DFT results

1. tetragonal Al1 Cu1(110) surface (P4/mmm, no. 123), 7.9 Å thick layer: DFT (r2SCAN) work function φ 4.60 eV
2. trigonal Cd2 Cl6 Mg1 (P-31m, no. 162), two-dimensional crystal, number of layers: 2: WC+SOC (remark: doubtful) harmonic mean of the directional hole effective masses 1.367 m₀